Calculated properties

According to EAM (force field), CoNiPt2 [P4/mmm] has a ΔH_mix relative to CoPt (P4/mmm) and NiPt (P4/mmm) of 0.881 meV/atom.